First-principles data

- BiMg2Cs2P (P4mm, no. 99): r²SCAN+rVV10 formation energy -0.69 eV per atom
- C14H12O5 (P-1, no. 2): r²SCAN+rVV10 elastic constant (C24) 4.9 GPa, elastic constant (C25) 2.2 GPa, elastic constant (C26) 10.4 GPa, elastic constant (C34) 0.8 GPa, elastic constant (C35) 0.8 GPa, elastic constant (C36) -1.1 GPa
- PaNiCaS4 (P2_1/m, no. 11): HSE06 calculated band gap 0.00 eV
- RhKBr4 (C2/c, no. 15): r²SCAN+rVV10 electron mass (at 5° from a) 1.4 m_e, electron mass (at 5° from the normal to the ab plane) 10 m_e, electron mass (along b) 12 m_e
- In2LaLiCl6 (C2/m, no. 12): r²SCAN+rVV10 quadrupole coupling size (La) 32.9 MHz, highest NQR line (La) 6.52 MHz, field gradient Vzz (In) -1.92 ×10²¹ V/m², field gradient's asymmetry (In) 0.79, quadrupole coupling size (In) 35.8 MHz, highest NQR line (In) 5.66 MHz
- Ga2PtMg (Cmcm, no. 63): r2SCAN states at the Fermi level 0.32 per eV per atom
- ZnAu3Ca2 (Cm, no. 8): r2SCAN nearest neighbours (Au–Zn) 2.57 Å, nearest neighbours (Ca–Au) 3.06 Å
- CoCuLa2O6 (R-3, no. 148): r²SCAN+U effective density of valence states at 300 K 5.9e+19 per cm³, distance to the next valence band of its spin 0.03 eV, distance to the valence top of the other spin 0.12 eV